Relaxed structures from a DFT study of In on Al's site near the interface of amorphous Al2O3 on amorphous InGaZnO4

They can include metastable forms and reference structures, such as a clean host or a free molecule. Learned potentials proposed many of the starting structures, and made any amorphous part.

A periodic cell (Al51Ga20In21O158Zn20), relaxed in r2SCAN:
270
Lattice="11 0 0 0 11 0 0 0 25.6374" pbc="T T T"
Ga 8.301 3.804 0.131
O 7.815 9.79 0.211
O 0.385 10.009 0.217
In 2.479 3.88 0.394
O 5.462 6.946 0.411
Zn 3.546 0.567 0.648
Zn 6.934 0.408 0.714
O 8.899 5.399 0.99
O 5.819 3.228 1.149
Ga 5.577 5.174 1.074
In 3.476 7.401 1.105
In 9.557 9.236 1.133
In 10.909 6.199 1.195
O 1.372 7.784 1.164
O 3.723 5.268 1.385
O 8.944 2.745 1.546
Zn 10.849 2.992 1.547
O 3.387 9.831 1.535
O 3.054 2.223 1.612
O 0.328 1.08 1.687
Zn 1.524 9.725 1.842
O 0.768 4.517 2.239
O 5.831 0.335 2.353
O 9.63 7.586 2.548
Ga 5.796 2.161 2.592
O 8.838 10.661 2.566
O 6.346 5.581 2.823
Zn 8.395 5.792 2.867
Ga 10.416 0.398 3.116
O 4.302 7.707 3.052
Ga 2.822 2.071 3.407
In 4.284 9.906 3.438
Zn 8.826 2.926 3.464
O 0.418 9.785 3.478
O 1.062 6.777 3.722
O 7.149 2.131 3.845
O 4.573 2.718 3.882
Zn 4.945 4.733 3.974
Ga 1.302 4.916 3.975
Ga 10.733 8.027 3.979
O 2.879 0.376 4.059
O 9.278 4.61 4.22
In 7.385 10.958 4.16
Zn 2.882 7.161 4.29
In 6.014 7.344 4.309
O 1.656 3.049 4.386
O 6.034 9.41 4.408
O 10.11 1.551 4.506
O 3.176 5.236 4.578
O 7.891 6.947 5.044
Zn 1.628 10.233 5.034
O 2.99 8.884 5.113
Ga 5.682 2.453 5.51
O 6.128 4.266 5.526
O 8.755 10.107 5.526
Zn 0.107 2.99 5.669
O 10.642 8.169 5.779
O 6.536 0.909 5.94
O 0.805 4.936 5.888
In 8.244 5.034 5.951
O 5.026 6.86 6.13
In 2.762 4.065 6.372
In 9.773 0.586 6.508
O 4.107 2.343 6.589
In 8.652 8.274 6.619
Zn 0.266 6.567 6.732
O 0.832 10.777 6.725
In 3.858 8.332 6.947
O 9.701 2.657 7.042
Zn 2.693 0.964 7.142
O 1.46 2.557 7.188
O 4.108 10.432 7.328
Zn 5.617 5.418 7.372
O 9.389 6.328 7.391
O 1.732 7.713 7.602
In 6.322 10.851 7.682
O 7.403 4.458 7.78
O 7.01 8.841 7.819
Ga 0.796 9.319 7.893
O 3.968 4.532 8.021
O 8.406 0.439 8.143
In 8.056 2.577 8.505
O 6.048 1.903 8.643
Ga 4.38 2.742 8.551
O 10.095 9.062 8.613
In 0.223 3.066 8.826
Zn 8.514 5.532 9.019
O 3.29 1.203 9.146
O 4.167 8.353 9.058
Ga 3.843 10.251 9.236
O 5.906 6.13 9.263
O 1.922 9.789 9.356
O 10.92 1.12 9.538
O 9.399 3.818 9.643
Zn 2.246 7.627 9.579
In 6.28 8.163 9.671
O 5.66 10.422 9.823
O 1.713 3.896 9.993
In 9.326 10.921 9.977
Ga 9.979 7.904 10.126
Zn 1.604 0.525 10.164
O 8.309 7.075 10.224
Ga 4.689 5.293 10.347
O 4.542 3.428 10.375
O 0.485 6.931 10.36
Zn 6.076 1.298 10.558
O 8.036 1.494 10.591
O 3.196 6.424 10.761
Ga 2.886 2.992 11.186
O 9.768 9.376 11.294
In 1.25 5.347 11.574
O 2.17 1.402 11.739
In 9.166 2.827 11.71
O 3.378 9.369 11.841
O 5.895 8.491 11.939
O 5.442 5.933 12.012
Zn 7.528 6.266 11.963
Ga 4.224 7.519 11.977
O 10.953 3.687 12.143
O 5.208 1.239 12.249
O 8.139 4.529 12.402
Zn 5.005 10.338 12.383
O 2.86 4.241 12.511
O 10.144 1.121 12.814
Ga 0.969 1.28 13.121
Ga 9.808 8.916 13.089
O 8.305 7.739 13.191
Ga 2.292 9.123 13.343
Zn 4.349 4.911 13.446
O 0.562 8.251 13.402
O 3.277 7.337 13.512
O 0.617 5.572 13.643
Ga 5.926 2.05 13.699
O 7.787 2.188 13.786
Ga 6.697 8.428 13.756
Al 0.007 3.97 13.889
O 5.879 3.855 14.013
O 6.257 10.186 14.039
O 1.52 10.746 13.962
Al 7.766 4.057 14.062
O 1.025 2.62 14.359
Al 0.674 6.954 14.637
O 9.503 9.915 14.577
In 9.302 1.05 14.807
O 9.493 3.836 14.831
O 7.479 5.566 15.038
O 3.124 9.22 15.104
O 5.758 7.597 15.209
Al 3.666 7.5 15.337
O 5.319 1.443 15.379
O 4.151 5.691 15.367
O 10.219 7.203 15.579
Al 6.185 10.916 15.649
O 1.994 6.757 15.737
Al 1.96 10.408 15.713
Al 5.849 5.659 15.841
O 3.08 3.409 15.886
Al 9.844 8.94 16.029
Al 1.413 2.529 16.128
Al 8.665 6.458 16.05
O 7.829 0.262 16.211
Al 2.503 5.068 16.16
O 2.243 0.995 16.317
O 10.552 1.865 16.444
Al 4.593 2.728 16.449
O 0.715 4.266 16.429
O 8.209 8.215 16.355
O 0.466 9.613 16.406
Al 9.857 3.565 16.683
O 5.76 4.065 16.792
O 5.539 9.739 16.766
Al 6.521 8.208 16.916
O 8.091 2.746 17.176
O 8.932 5.109 17.183
O 4.005 7.666 17.306
O 6.661 6.371 17.372
Al 7.32 4.252 17.607
O 2.712 10.12 17.661
Al 7.892 1.106 17.768
O 4.274 1.869 17.943
O 2.619 5.246 17.926
Al 4.216 9.326 17.854
O 1.534 2.522 18.12
Al 0.997 9.513 18.128
Al 2.611 1.006 18.174
Al 2.869 6.889 18.448
Al 1.142 4.308 18.499
O 10.258 3.453 18.551
O 1.429 7.879 18.625
O 10.222 9.026 18.617
O 6.484 0.497 18.652
O 9.322 0.758 18.739
Al 10.878 1.761 18.678
O 6.785 8.497 18.687
O 0.861 0.166 18.839
O 0.092 5.689 18.935
Al 7.22 6.809 19.12
O 7.518 4.6 19.322
Al 9.444 4.981 19.291
Al 10.705 7.376 19.307
O 8.939 6.774 19.364
Al 5.078 1.396 19.473
O 4.578 9.425 19.585
Al 9.477 10.254 19.654
Al 6.359 9.901 19.802
O 3.333 0.788 19.923
O 3.612 6.715 20.054
O 1.873 4.225 20.281
O 5.954 2.744 20.385
O 6.072 6.303 20.36
O 0.406 1.877 20.481
O 7.99 10.126 20.503
Al 0.947 0.166 20.722
Al 6.189 4.535 20.69
O 1.965 9.681 20.789
O 5.639 0.302 20.935
Al 2.975 5.395 21.013
O 0.089 7.414 21.039
Al 3.688 10.269 20.966
O 9.721 4.703 21.074
O 10.405 10.362 21.106
Al 4.992 7.475 21.175
Al 1.315 2.992 21.419
O 6.254 8.725 21.481
O 4.41 4.502 21.6
Al 6.574 1.642 21.693
Al 0.154 5.722 21.831
Al 1.645 8.135 21.76
O 3.615 8.441 21.994
O 1.935 6.296 22.108
Al 7.648 9.554 22.123
O 8.244 2.172 22.193
O 7.147 4.676 22.242
Al 8.768 3.913 22.335
O 2.701 2.407 22.401
O 1.006 0.397 22.539
O 0.588 4.004 22.614
O 3.84 10.949 22.739
Al 4.143 3.276 22.836
Al 10.628 10.205 22.878
O 5.16 6.705 23.049
O 9.092 9.028 23.006
O 7.128 0.052 23.105
O 5.573 2.224 23.074
Al 2.458 0.868 23.27
O 10.281 5.995 23.342
O 0.767 8.815 23.289
Al 6.556 5.721 23.551
Al 4.135 8.063 23.633
Al 5.343 10.987 23.688
Al 8.439 1.279 23.761
Al 9.447 7.433 23.769
O 7.751 6.945 24.004
O 9.25 3.733 24.089
O 9.971 0.481 24.16
Al 10.998 4.27 24.23
O 5.284 9.286 24.218
O 4.053 3.503 24.59
O 2.828 7.983 24.766
O 2.138 0.732 24.952
Al 5.705 2.699 24.98
O 6.558 4.557 24.956
Al 1.059 8.418 25.033
O 7.49 1.983 25.096
O 5.194 0.882 25.237
In 6.73 8.248 25.24
O 0.47 2.752 25.274
O 1.038 5.26 25.278
O 10.25 7.776 25.321
Al 0.414 0.88 25.446

A periodic cell (Al51Ga20In21O158Zn20, charge -1, net moment 1 μB), relaxed in r2SCAN:
270
Lattice="11 0 0 0 11 0 0 0 25.6374" pbc="T T T"
O 7.812 9.756 0.12
O 0.352 9.943 0.216
Ga 8.287 3.78 0.292
In 2.521 3.894 0.474
Zn 7.002 0.386 0.696
Zn 3.591 0.525 0.672
O 5.623 7.064 0.878
O 8.925 5.354 1.092
In 3.506 7.426 1.129
In 9.507 9.153 1.084
O 5.83 3.217 1.188
Ga 5.62 5.193 1.172
In 10.922 6.15 1.177
O 1.365 7.731 1.155
O 3.758 5.3 1.368
O 3.075 2.179 1.635
O 9.032 2.676 1.598
Zn 10.933 2.902 1.644
O 3.374 9.79 1.562
O 0.377 0.987 1.727
Zn 1.504 9.659 1.855
O 0.877 4.472 2.184
O 5.833 0.296 2.312
O 9.644 7.556 2.528
O 8.827 10.604 2.523
Ga 5.783 2.113 2.604
O 6.367 5.461 2.937
Zn 8.426 5.808 2.982
Ga 10.398 0.315 3.128
O 4.221 7.665 3.133
Ga 2.818 2.014 3.432
Zn 8.833 2.868 3.518
O 0.421 9.726 3.497
In 4.261 9.848 3.482
O 1.039 6.707 3.721
O 7.149 2.077 3.845
O 4.568 2.66 3.91
Ga 1.306 4.858 3.98
Ga 10.729 7.98 3.98
O 2.881 0.33 4.106
Zn 4.95 4.668 4.067
In 7.378 10.904 4.138
O 9.347 4.54 4.26
In 6.003 7.279 4.287
O 1.602 2.992 4.352
Zn 2.836 7.11 4.364
O 6.044 9.344 4.378
O 10.101 1.481 4.509
O 3.167 5.175 4.612
O 7.916 6.867 4.991
Zn 1.605 10.19 5.064
O 2.961 8.841 5.175
Ga 5.669 2.385 5.538
O 8.752 10.062 5.507
O 6.145 4.185 5.59
Zn 0.094 2.954 5.671
O 10.644 8.126 5.782
O 6.493 0.822 5.92
O 0.811 4.898 5.907
In 8.271 4.964 5.98
O 5.041 6.808 6.138
In 2.751 4.055 6.43
In 9.76 0.544 6.515
O 4.089 2.322 6.612
In 8.637 8.226 6.589
Zn 0.263 6.53 6.753
O 0.823 10.749 6.754
O 9.681 2.639 7.038
In 3.88 8.283 6.978
Zn 2.694 0.918 7.139
O 1.454 2.523 7.192
Zn 5.638 5.376 7.384
O 9.383 6.302 7.398
O 4.116 10.39 7.359
O 1.726 7.664 7.631
In 6.317 10.815 7.694
O 7.413 4.437 7.822
O 6.998 8.804 7.8
Ga 0.791 9.278 7.906
O 3.978 4.51 8.072
O 8.393 0.416 8.153
In 8.06 2.558 8.528
O 6.043 1.873 8.637
Ga 4.376 2.703 8.567
O 10.093 9.043 8.639
In 0.216 3.058 8.812
Zn 8.523 5.523 9.039
O 3.286 1.175 9.146
O 4.174 8.313 9.093
O 5.917 6.108 9.272
Ga 3.838 10.21 9.267
O 1.919 9.756 9.37
O 10.89 1.135 9.579
Zn 2.231 7.588 9.596
O 9.418 3.818 9.666
In 6.302 8.141 9.667
O 5.654 10.397 9.869
O 1.691 3.881 10.016
In 9.308 10.909 9.998
Zn 1.591 0.518 10.114
Ga 9.978 7.898 10.15
O 8.306 7.066 10.249
Ga 4.673 5.268 10.314
O 4.542 3.398 10.4
O 0.476 6.913 10.401
Zn 6.076 1.296 10.557
O 8.03 1.515 10.599
O 3.185 6.384 10.773
Ga 2.878 2.981 11.193
O 9.761 9.364 11.323
In 1.219 5.315 11.6
O 2.169 1.378 11.704
In 9.19 2.846 11.707
O 3.396 9.349 11.807
O 5.43 5.91 12.007
Zn 7.52 6.263 11.965
Ga 4.227 7.492 11.962
O 5.904 8.464 11.976
O 5.201 1.22 12.251
O 10.954 3.678 12.251
Zn 5.041 10.314 12.327
O 8.122 4.525 12.406
O 2.837 4.203 12.546
O 10.113 1.071 12.773
Ga 0.934 1.264 13.041
Ga 9.807 8.926 13.115
O 8.319 7.727 13.239
Ga 2.305 9.12 13.303
Zn 4.361 4.878 13.41
O 0.565 8.273 13.419
O 3.267 7.355 13.502
Ga 5.932 2.029 13.685
O 0.625 5.598 13.663
O 7.784 2.178 13.786
Ga 6.706 8.433 13.762
O 1.538 10.748 13.9
O 5.875 3.834 14.031
Al 0.061 3.987 14.025
Al 7.758 4.048 14.059
O 6.283 10.191 14.054
O 0.992 2.518 14.343
Al 0.678 6.986 14.649
O 9.508 9.924 14.611
In 9.319 1.057 14.78
O 9.458 3.811 14.842
O 7.482 5.569 15.042
O 3.144 9.243 15.093
O 5.755 7.604 15.22
O 4.141 5.7 15.333
Al 3.67 7.516 15.311
O 5.33 1.443 15.377
O 10.238 7.236 15.618
Al 1.97 10.443 15.629
Al 6.206 10.927 15.655
O 3.089 3.405 15.823
Al 5.839 5.689 15.815
O 2 6.789 15.755
Al 8.672 6.489 16.028
Al 1.427 2.526 16.081
O 0.69 4.268 16.144
Al 2.478 5.057 16.076
Al 9.856 8.973 16.082
O 7.845 0.307 16.218
O 2.265 0.999 16.301
Al 4.615 2.764 16.397
O 8.208 8.234 16.361
O 0.503 9.664 16.364
O 10.55 1.87 16.48
Al 9.846 3.58 16.658
O 5.756 4.104 16.774
O 5.556 9.752 16.786
Al 6.529 8.214 16.922
O 8.088 2.814 17.229
O 8.946 5.151 17.188
O 3.99 7.674 17.284
O 6.654 6.387 17.368
Al 7.296 4.332 17.608
O 2.759 10.172 17.702
Al 7.912 1.158 17.763
O 2.563 5.217 17.85
Al 4.219 9.318 17.841
O 4.312 1.943 17.915
Al 2.656 1.06 18.133
O 1.561 2.579 18.058
Al 1.018 9.589 18.072
Al 2.761 6.885 18.317
O 10.331 3.515 18.492
O 10.2 9.097 18.528
O 6.499 0.54 18.632
Al 10.898 1.79 18.616
Al 1.165 4.316 18.586
O 1.398 7.954 18.554
O 9.333 0.815 18.747
O 6.76 8.508 18.705
O 0.88 0.206 18.817
O 0.132 5.758 18.854
Al 7.222 6.796 19.137
Al 9.475 5.054 19.19
O 7.487 4.747 19.32
O 8.96 6.843 19.323
Al 10.714 7.443 19.253
Al 5.134 1.522 19.453
O 4.571 9.357 19.629
Al 9.494 10.301 19.639
Al 6.398 9.978 19.783
O 3.352 0.904 19.872
O 3.492 6.75 19.928
O 1.883 4.263 20.315
O 5.975 6.401 20.349
O 0.453 1.917 20.428
O 6.001 2.816 20.429
O 8.01 10.18 20.499
Al 0.982 0.203 20.703
Al 4.865 7.777 20.743
Al 6.184 4.631 20.762
O 2.08 9.764 20.83
O 5.59 0.366 20.86
O 9.796 4.714 20.918
Al 3.765 10.493 20.931
Al 2.976 5.48 21.029
O 0.137 7.473 20.979
O 10.459 10.364 21.07
Al 1.312 3.006 21.439
O 6.219 8.791 21.456
O 4.408 4.606 21.642
Al 6.625 1.673 21.79
Al 0.114 5.762 21.771
Al 1.68 8.176 21.757
O 3.617 8.243 21.997
O 1.862 6.278 22.133
Al 7.609 9.632 22.132
O 8.294 2.342 22.22
O 7.212 4.827 22.268
Al 8.907 4.184 22.364
O 1.011 0.474 22.515
O 2.704 2.478 22.457
O 0.462 3.959 22.616
O 3.862 -0.001 22.709
Al 4.149 3.375 22.895
Al 10.623 10.253 22.867
O 7.011 0.132 22.986
O 9.081 9.079 22.974
O 5.609 2.386 23.095
O 9.917 5.919 23.085
Al 2.47 0.892 23.287
O 0.776 8.853 23.262
Al 4.128 7.964 23.641
Al 6.609 5.715 23.685
O 5.128 6.562 23.673
Al 9.389 7.453 23.715
Al 5.343 10.952 23.708
Al 8.718 1.731 23.854
O 7.744 6.996 24.089
O 10.028 0.557 24.169
O 9.317 3.563 24.176
O 5.213 9.274 24.208
Al 0.091 3.994 24.307
O 4.055 3.513 24.654
O 2.812 7.981 24.776
O 2.174 0.604 24.953
Al 5.72 2.702 25.008
Al 1.057 8.392 25.017
O 7.514 1.999 25.148
O 6.652 4.553 25.064
O 5.203 0.89 25.217
O 0.988 5.184 25.215
O 10.296 7.689 25.226
O 0.581 2.624 25.338
In 6.611 8.225 25.263
Al 0.467 0.779 25.497

A periodic cell (Al51Ga20In21O158Zn20), relaxed in r2SCAN:
270
Lattice="11 0 0 0 11 0 0 0 25.6374" pbc="T T T"
O 7.707 9.58 0.17
O 0.373 10.042 0.233
Ga 8.306 3.982 0.292
In 2.534 3.929 0.456
Zn 6.936 0.274 0.64
Zn 3.565 0.608 0.688
O 5.61 7.039 0.813
Ga 5.623 5.16 1.108
O 9.009 5.531 1.076
In 3.546 7.455 1.088
In 9.485 9.212 1.078
O 5.636 3.136 1.241
In 0.003 6.252 1.249
O 1.425 7.83 1.179
O 3.758 5.324 1.414
O 8.996 2.848 1.581
Zn 10.904 3.03 1.582
O 3.376 9.865 1.565
O 0.32 1.112 1.71
O 2.954 2.21 1.653
Zn 1.512 9.745 1.863
O 0.85 4.537 2.256
O 5.864 0.245 2.376
O 8.82 10.672 2.507
Ga 5.809 2.07 2.627
O 9.66 7.655 2.578
O 6.386 5.497 2.914
Zn 8.45 5.881 2.959
Ga 10.386 0.396 3.102
O 4.249 7.721 3.106
Ga 2.821 2.054 3.448
Zn 8.813 2.936 3.494
O 0.424 9.822 3.512
In 4.293 9.89 3.463
O 1.028 6.771 3.751
O 7.17 2.086 3.864
O 4.581 2.662 3.924
Zn 4.938 4.674 3.975
Ga 1.314 4.91 4.011
Ga 10.744 8.077 4.012
O 2.917 0.372 4.133
In 7.371 10.902 4.133
O 9.327 4.592 4.27
Zn 2.848 7.155 4.306
In 5.997 7.296 4.269
O 1.658 3.041 4.427
O 10.103 1.535 4.513
O 6.022 9.363 4.477
O 3.183 5.225 4.615
O 7.905 6.918 5.001
Zn 1.632 10.251 5.056
O 2.948 8.864 5.167
Ga 5.684 2.414 5.531
O 8.761 10.075 5.491
O 6.121 4.227 5.568
Zn 0.095 2.983 5.669
O 10.65 8.181 5.823
O 6.54 0.872 5.947
O 0.813 4.922 5.928
In 8.225 5.01 5.956
O 5.062 6.841 6.144
In 2.765 4.051 6.4
In 9.754 0.566 6.484
O 4.111 2.331 6.627
In 8.625 8.253 6.588
Zn 0.246 6.548 6.741
O 0.815 10.774 6.748
In 3.875 8.301 6.95
Zn 2.7 0.936 7.137
O 9.708 2.634 7.059
O 1.469 2.533 7.199
O 4.119 10.405 7.35
Zn 5.618 5.381 7.36
O 9.36 6.325 7.391
O 1.722 7.67 7.619
In 6.313 10.83 7.686
O 7.408 4.428 7.798
O 7.015 8.83 7.823
Ga 0.778 9.277 7.861
O 8.404 0.419 8.138
O 3.969 4.518 8.076
In 8.059 2.555 8.514
Ga 4.377 2.706 8.566
O 10.09 9.054 8.628
O 6.047 1.875 8.656
In 0.213 3.047 8.802
Zn 8.505 5.518 9.019
O 4.165 8.317 9.071
O 3.288 1.17 9.153
Ga 3.834 10.212 9.249
O 5.908 6.106 9.258
O 1.909 9.755 9.339
O 10.895 1.141 9.605
Zn 2.212 7.599 9.576
O 9.411 3.818 9.654
In 6.278 8.136 9.656
O 5.651 10.39 9.863
O 1.682 3.869 10.008
In 9.317 10.906 9.973
Zn 1.594 0.501 10.116
Ga 9.959 7.887 10.118
O 8.287 7.058 10.231
Ga 4.64 5.267 10.275
O 4.527 3.397 10.395
O 0.453 6.903 10.377
Zn 6.078 1.29 10.565
O 8.033 1.496 10.589
O 3.16 6.387 10.753
Ga 2.866 2.963 11.184
O 9.719 9.351 11.291
In 1.204 5.301 11.576
O 2.166 1.358 11.712
In 9.188 2.835 11.688
O 3.377 9.348 11.805
Zn 7.491 6.236 11.937
O 5.404 5.902 11.983
Ga 4.201 7.483 11.951
O 5.882 8.453 11.956
O 10.95 3.656 12.242
O 5.2 1.209 12.255
Zn 5.025 10.306 12.318
O 8.104 4.505 12.39
O 2.818 4.189 12.533
O 10.1 1.062 12.764
Ga 0.921 1.252 13.039
Ga 9.782 8.9 13.073
O 8.294 7.699 13.221
Ga 2.287 9.123 13.302
Zn 4.348 4.856 13.382
O 0.547 8.261 13.381
O 3.244 7.356 13.495
O 0.63 5.575 13.639
Ga 5.91 2.017 13.702
Ga 6.68 8.407 13.743
O 7.763 2.162 13.795
O 1.493 10.729 13.917
O 5.857 3.827 14.024
Al 0.054 3.97 14.016
Al 7.747 4.027 14.047
O 6.253 10.159 14.058
O 0.97 2.495 14.352
Al 0.678 6.97 14.605
O 9.48 9.908 14.562
In 9.311 1.049 14.765
O 9.447 3.817 14.828
O 7.455 5.537 15.048
O 3.096 9.222 15.113
O 5.736 7.573 15.21
O 4.103 5.672 15.316
Al 3.635 7.491 15.303
O 5.314 1.416 15.395
O 10.221 7.218 15.547
Al 1.906 10.409 15.649
O 1.969 6.767 15.746
Al 6.199 10.9 15.656
O 3.059 3.371 15.844
Al 5.799 5.636 15.795
Al 8.682 6.451 15.981
Al 9.824 8.942 16.003
Al 1.397 2.497 16.097
O 0.66 4.251 16.138
Al 2.443 5.029 16.069
O 7.846 0.276 16.207
O 2.218 0.958 16.33
Al 4.576 2.718 16.428
O 8.2 8.186 16.362
O 0.436 9.635 16.41
O 10.517 1.863 16.488
Al 9.835 3.587 16.654
O 5.723 4.061 16.772
O 5.553 9.722 16.8
Al 6.507 8.158 16.899
O 8.085 2.816 17.183
O 8.938 5.158 17.183
O 3.962 7.648 17.262
O 6.594 6.341 17.38
Al 7.286 4.33 17.562
Al 7.93 1.169 17.726
O 2.716 10.123 17.745
O 2.521 5.207 17.844
Al 4.186 9.286 17.818
O 4.258 1.893 17.947
O 1.527 2.57 18.064
Al 0.965 9.556 18.132
Al 2.599 1.015 18.165
Al 2.736 6.869 18.301
O 10.287 3.509 18.52
O 6.492 0.559 18.572
Al 10.87 1.792 18.644
Al 1.159 4.296 18.623
O 1.362 7.904 18.59
O 6.756 8.457 18.695
O 10.199 9.081 18.667
O 0.853 0.216 18.822
O 9.295 0.813 18.782
O 0.117 5.718 18.986
Al 7.208 6.744 19.118
O 7.429 4.696 19.293
Al 9.461 5.01 19.285
Al 10.674 7.418 19.328
O 8.926 6.784 19.374
Al 5.07 1.451 19.481
O 4.634 9.307 19.614
Al 6.422 10.047 19.59
Al 9.462 10.308 19.702
O 3.321 0.814 19.916
O 3.567 6.731 19.877
O 1.937 4.248 20.3
O 0.471 1.962 20.439
O 5.984 2.695 20.437
O 6.016 6.368 20.451
O 7.939 10.053 20.492
Al 0.98 0.242 20.709
Al 6.138 4.483 20.695
Al 4.852 7.781 20.685
O 5.591 0.232 20.823
O 1.988 9.73 20.789
Al 3.015 5.474 20.985
Al 3.721 10.368 21.004
O 9.739 4.724 21.059
O 0.032 7.47 21.067
O 10.412 10.497 21.117
Al 1.384 3.012 21.462
O 4.43 4.571 21.569
O 6.426 8.347 21.736
Al 6.577 1.561 21.845
Al 0.168 5.739 21.83
Al 1.59 8.212 21.759
O 3.697 8.459 21.916
O 1.946 6.385 22.038
O 7.177 4.888 22.115
Al 7.639 9.581 22.178
O 8.241 2.273 22.252
Al 8.716 4.056 22.345
O 2.794 2.498 22.438
O 1.074 0.509 22.508
Al 6.63 6.59 22.478
O 0.638 4.053 22.62
O 3.872 10.999 22.749
Al 4.217 3.423 22.924
Al 10.642 10.358 22.903
O 6.919 0.037 22.959
O 9.163 9.196 23.007
O 5.636 2.392 23.117
Al 2.516 0.96 23.301
O 10.285 5.989 23.337
O 0.764 8.904 23.279
O 5.171 6.663 23.426
Al 4.121 8.034 23.589
O 7.864 7.07 23.671
Al 9.568 7.547 23.69
Al 5.319 10.9 23.793
Al 8.761 1.816 23.936
O 9.284 3.65 24.101
O 10.071 0.645 24.183
Al 0.057 4.296 24.255
O 5.219 9.238 24.294
O 4.083 3.56 24.666
O 2.804 7.998 24.724
O 2.164 0.74 24.962
Al 1.075 8.476 25.049
Al 5.78 2.743 25.061
In 6.674 7.962 25.084
O 7.52 1.911 25.17
O 6.677 4.503 25.247
O 5.188 0.892 25.252
O 0.512 2.792 25.295
O 1.074 5.297 25.296
O 10.309 7.796 25.285
Al 0.463 0.917 25.499
